Relaxed structures from a DFT study of the reaction O-H* + SiH3(NiPr2) → O-SiH3* + HNiPr2 (first ligand exchange) on 4H-SiC(0001), with one OH on each top Si atom

They can include metastable forms and reference structures, such as a clean host or a free molecule. Learned potentials proposed many of the starting structures, and made any amorphous part.

A slab (C48H26O12Si49), relaxed in r2SCAN+rVV10 with the first 36 atoms held:
135
Lattice="10.6518 0 0 -5.3259 9.2248 0 0 0 30" pbc="T T F"
H 0 0 6
H 5.326 0 6
H 2.663 1.538 6
H 7.989 1.538 6
H 0 3.075 6
H 5.326 3.075 6
H -2.663 4.613 6
H 2.663 4.613 6
H 0 6.15 6
H 5.326 6.15 6
H -2.663 7.688 6
H 2.663 7.688 6
C 0 0 7.098
C 5.326 0 7.098
C 2.663 1.537 7.098
C 7.989 1.537 7.098
C 0 3.075 7.098
C 5.326 3.075 7.098
C -2.663 4.612 7.098
C 2.663 4.612 7.098
C 0 6.15 7.098
C 5.326 6.15 7.098
C -2.663 7.687 7.098
C 2.663 7.687 7.098
Si 3.551 0 7.729
Si 8.877 0 7.729
Si 0.888 1.537 7.729
Si 6.214 1.537 7.729
Si -1.775 3.075 7.729
Si 3.551 3.075 7.729
Si 0.888 4.612 7.729
Si 6.213 4.612 7.729
Si -1.775 6.15 7.729
Si 3.551 6.15 7.729
Si -4.438 7.687 7.729
Si 0.888 7.687 7.729
C 3.551 -0.001 9.616
C 0.887 1.538 9.617
C 6.214 1.538 9.616
C -1.775 3.074 9.617
C 3.55 3.074 9.616
C 0.887 4.613 9.617
C 6.214 4.614 9.616
C 3.551 6.148 9.616
C -1.775 6.15 9.616
C -4.439 7.689 9.617
C 0.888 7.688 9.616
C 3.551 9.224 9.617
Si 0 0.002 10.248
Si 5.327 0.001 10.245
Si 2.663 1.536 10.246
Si 7.99 1.536 10.247
Si -0.001 3.076 10.248
Si 5.326 3.076 10.243
Si -2.662 4.612 10.245
Si 2.662 4.611 10.245
Si 0 6.151 10.246
Si 5.326 6.151 10.246
Si -2.663 7.687 10.246
Si 2.664 7.686 10.246
C 0.001 0.004 12.134
C 5.327 0.002 12.127
C 2.663 1.534 12.129
C 7.99 1.533 12.13
C -0.001 3.077 12.133
C 5.326 3.079 12.123
C -2.661 4.61 12.126
C 2.661 4.608 12.128
C 0 6.154 12.13
C 5.326 6.154 12.129
C -2.664 7.685 12.13
C 2.664 7.683 12.129
Si -0.889 1.541 12.772
Si 4.441 1.542 12.758
Si 1.775 3.069 12.764
Si 7.101 3.072 12.757
Si -0.887 4.617 12.766
Si 4.437 4.617 12.759
Si 1.775 6.145 12.763
Si 7.102 6.145 12.762
Si -0.888 7.693 12.764
Si 4.439 7.693 12.766
Si -3.55 9.221 12.769
Si 1.776 9.218 12.764
C 4.448 1.551 14.645
C 7.104 3.065 14.64
C 4.44 4.624 14.649
C -0.886 1.548 14.671
C 1.78 3.06 14.659
C -0.881 4.625 14.66
C 1.78 6.137 14.654
C 7.107 6.135 14.653
C -0.885 7.702 14.655
C 4.444 7.699 14.659
C -3.546 9.215 14.665
C 1.781 9.207 14.655
Si 0.005 0.01 15.278
Si 5.338 0.016 15.261
Si 2.684 1.525 15.259
Si 7.987 1.526 15.269
Si 0.011 3.087 15.268
Si 5.34 3.092 15.256
Si 2.674 4.598 15.261
Si 7.999 4.592 15.262
Si 0.012 6.169 15.264
Si 5.338 6.16 15.256
Si -2.654 7.669 15.268
Si 2.676 7.671 15.269
O 0.065 0.03 16.901
O 5.428 0.085 16.911
O 2.869 1.493 16.902
O 8.013 1.517 16.907
O 0.131 3.139 16.921
O 5.445 3.162 16.904
O -2.556 4.52 16.911
O 2.781 4.544 16.912
O 0.122 6.242 16.913
O 5.448 6.206 16.905
O -2.558 7.575 16.919
O 2.778 7.596 16.919
H 4.634 0.473 17.313
H 7.22 1.129 17.308
H -0.684 3.449 17.347
H 4.635 3.496 17.319
H 7.313 4.111 17.313
H 1.961 4.249 17.335
H 4.621 6.459 17.341
H -0.676 6.608 17.327
H -3.308 7.099 17.31
H 1.968 7.256 17.33
H 2.081 1.367 17.445
Si 10.565 0.09 18.516
H 9.322 0.728 18.983
H 1.073 0.874 19.033
H 5.344 7.945 19.075

A slab (C48H26O12Si49), relaxed in r2SCAN+rVV10 with the first 36 atoms held:
135
Lattice="10.6518 0 0 -5.3259 9.2248 0 0 0 30" pbc="T T F"
H 0 0 6
H 5.326 0 6
H 2.663 1.538 6
H 7.989 1.538 6
H 0 3.075 6
H 5.326 3.075 6
H -2.663 4.613 6
H 2.663 4.613 6
H 0 6.15 6
H 5.326 6.15 6
H -2.663 7.688 6
H 2.663 7.688 6
C 0 0 7.098
C 5.326 0 7.098
C 2.663 1.537 7.098
C 7.989 1.537 7.098
C 0 3.075 7.098
C 5.326 3.075 7.098
C -2.663 4.612 7.098
C 2.663 4.612 7.098
C 0 6.15 7.098
C 5.326 6.15 7.098
C -2.663 7.687 7.098
C 2.663 7.687 7.098
Si 3.551 0 7.729
Si 8.876 0 7.729
Si 0.888 1.537 7.729
Si 6.214 1.537 7.729
Si -1.775 3.075 7.729
Si 3.551 3.075 7.729
Si 0.888 4.612 7.729
Si 6.214 4.612 7.729
Si -1.775 6.15 7.729
Si 3.551 6.15 7.729
Si -4.438 7.687 7.729
Si 0.888 7.687 7.729
C 3.551 0.001 9.617
C 8.877 0.001 9.617
C 0.888 1.536 9.618
C 6.215 1.537 9.617
C -1.775 3.076 9.617
C 3.551 3.075 9.617
C 0.888 4.611 9.616
C 6.213 4.612 9.617
C -1.776 6.151 9.616
C 3.551 6.151 9.617
C -4.438 7.686 9.618
C 0.888 7.687 9.616
Si 5.327 -0.001 10.245
Si 2.663 1.538 10.247
Si 7.99 1.539 10.247
Si 0 3.073 10.246
Si 5.326 3.073 10.246
Si -2.664 4.614 10.245
Si 2.664 4.613 10.245
Si 0 6.148 10.243
Si 5.326 6.149 10.248
Si -2.663 7.689 10.246
Si 2.664 7.689 10.247
Si -5.326 9.223 10.248
C 2.663 1.539 12.13
C 7.991 1.542 12.129
C 0 3.071 12.129
C 5.326 3.071 12.13
C -2.664 4.617 12.129
C 2.665 4.614 12.126
C 0 6.145 12.123
C 5.326 6.148 12.133
C -2.662 7.691 12.129
C 2.664 7.691 12.13
C 0.002 9.222 12.127
C 5.327 9.22 12.134
Si 1.776 0.003 12.769
Si 7.102 0.006 12.764
Si 4.438 1.531 12.764
Si 9.765 1.532 12.767
Si 1.776 3.08 12.762
Si 7.102 3.079 12.764
Si -0.889 4.608 12.76
Si 4.439 4.607 12.766
Si -3.551 6.156 12.765
Si 1.775 6.153 12.757
Si -0.885 7.682 12.758
Si 4.438 7.683 12.772
C 1.779 6.159 14.639
C -0.877 7.674 14.645
C 1.78 0.01 14.665
C 7.107 0.017 14.655
C -0.881 1.526 14.66
C 4.441 1.523 14.655
C 1.781 3.09 14.653
C 7.107 3.088 14.656
C -0.885 4.6 14.65
C 4.446 4.599 14.66
C -3.545 6.165 14.66
C 4.44 7.677 14.671
Si 2.672 1.556 15.268
Si 8.002 1.553 15.27
Si 0.012 3.065 15.257
Si 5.338 3.057 15.264
Si -2.651 4.627 15.262
Si 2.674 4.633 15.262
Si 0.015 6.133 15.256
Si 5.337 6.137 15.269
Si -2.641 7.701 15.259
Si 2.661 7.699 15.269
Si 0.013 9.209 15.26
Si 5.33 9.214 15.279
O 8.104 1.626 16.919
O 2.768 1.65 16.919
O 0.126 3.018 16.906
O 5.447 2.984 16.914
O -2.542 4.682 16.913
O 2.77 4.705 16.911
O 0.119 6.064 16.904
O 5.456 6.085 16.922
O -2.455 7.737 16.903
O 2.683 7.71 16.907
O 0.105 9.141 16.91
O -5.258 9.19 16.902
H 7.293 1.962 17.332
H 2.019 2.129 17.308
H 4.649 2.622 17.327
H -0.699 2.766 17.346
H 7.291 4.98 17.338
H 1.988 5.117 17.312
H -0.691 5.732 17.319
H 4.641 5.776 17.347
H 1.888 8.095 17.304
H -0.69 8.757 17.314
H -3.24 7.901 17.44
Si 5.219 9.133 18.516
H 4.032 8.39 18.972
H -0.13 1.284 19.067
H -4.217 8.456 19.053

A slab (C48H26O12Si49), relaxed in r2SCAN+rVV10 with the first 36 atoms held:
135
Lattice="10.6518 0 0 -5.3259 9.2248 0 0 0 30" pbc="T T F"
H 0 0 6
H 5.326 0 6
H 2.663 1.538 6
H 7.989 1.538 6
H 0 3.075 6
H 5.326 3.075 6
H -2.663 4.613 6
H 2.663 4.613 6
H 0 6.15 6
H 5.326 6.15 6
H -2.663 7.688 6
H 2.663 7.688 6
C 0 0 7.098
C 5.326 0 7.098
C 2.663 1.537 7.098
C 7.989 1.537 7.098
C 0 3.075 7.098
C 5.326 3.075 7.098
C -2.663 4.612 7.098
C 2.663 4.612 7.098
C 0 6.15 7.098
C 5.326 6.15 7.098
C -2.663 7.687 7.098
C 2.663 7.687 7.098
Si 3.551 0 7.729
Si 8.877 0 7.729
Si 0.888 1.537 7.729
Si 6.214 1.537 7.729
Si -1.775 3.075 7.729
Si 3.551 3.075 7.729
Si 0.888 4.612 7.729
Si 6.213 4.612 7.729
Si -1.775 6.15 7.729
Si 3.551 6.15 7.729
Si -4.438 7.687 7.729
Si 0.888 7.687 7.729
C 3.551 0.001 9.616
C 8.877 0.001 9.617
C 0.888 1.536 9.617
C 6.214 1.537 9.616
C -1.775 3.077 9.616
C 3.551 3.075 9.616
C 0.888 4.611 9.616
C 6.213 4.612 9.617
C -1.776 6.151 9.615
C 3.551 6.151 9.617
C -4.438 7.687 9.617
C 0.888 7.687 9.616
Si 5.327 -0.001 10.245
Si 2.663 1.538 10.246
Si 7.99 1.539 10.246
Si 0 3.073 10.245
Si 5.326 3.074 10.246
Si -2.664 4.614 10.245
Si 2.664 4.613 10.245
Si 0 6.148 10.243
Si 5.325 6.149 10.248
Si -2.663 7.689 10.246
Si 2.664 7.689 10.246
Si -5.326 9.223 10.248
C 2.663 1.54 12.13
C 7.99 1.542 12.129
C 0 3.072 12.129
C 5.326 3.071 12.13
C -2.664 4.617 12.129
C 2.665 4.614 12.127
C 0 6.146 12.123
C 5.325 6.148 12.133
C -2.662 7.691 12.129
C 2.664 7.691 12.13
C 0.002 9.223 12.126
C 5.327 9.221 12.134
Si 1.777 0.004 12.768
Si 7.102 0.007 12.764
Si 4.438 1.532 12.763
Si 9.765 1.533 12.766
Si 1.776 3.08 12.762
Si 7.101 3.08 12.764
Si -0.889 4.608 12.76
Si 4.439 4.608 12.766
Si -3.551 6.156 12.765
Si 1.775 6.153 12.757
Si -0.885 7.683 12.757
Si 4.437 7.684 12.772
C -0.885 4.601 14.649
C 1.779 6.16 14.64
C -0.877 7.675 14.643
C 1.78 0.011 14.664
C 7.107 0.017 14.654
C -0.881 1.527 14.659
C 4.441 1.523 14.655
C 1.781 3.09 14.654
C 7.107 3.089 14.655
C 4.446 4.6 14.66
C -3.545 6.166 14.66
C 4.44 7.678 14.67
Si 2.672 1.556 15.267
Si 8.002 1.553 15.27
Si 0.012 3.066 15.258
Si 5.338 3.057 15.265
Si -2.651 4.628 15.261
Si 2.674 4.633 15.262
Si 0.015 6.135 15.255
Si 5.338 6.138 15.27
Si -2.641 7.702 15.259
Si 2.662 7.7 15.27
Si 0.013 9.209 15.26
Si 5.331 9.215 15.277
O 2.766 1.648 16.919
O 8.101 1.624 16.918
O 0.128 3.022 16.906
O 5.447 2.985 16.914
O -2.537 4.682 16.912
O 2.769 4.704 16.911
O 0.119 6.07 16.903
O 5.457 6.087 16.922
O -2.451 7.742 16.903
O 2.688 7.71 16.908
O 0.105 9.141 16.91
O -5.258 9.192 16.899
H 7.285 1.945 17.333
H 2.021 2.131 17.309
H 4.647 2.627 17.329
H 7.295 4.977 17.338
H 1.985 5.11 17.314
H -0.696 5.754 17.321
H 4.64 5.785 17.35
H 1.888 8.085 17.307
H -0.691 8.754 17.309
H -0.704 2.804 17.352
H -3.226 7.941 17.443
Si 5.24 9.135 18.515
H 4.071 8.372 18.987
H -4.176 8.483 19.036
H -0.126 1.285 19.066
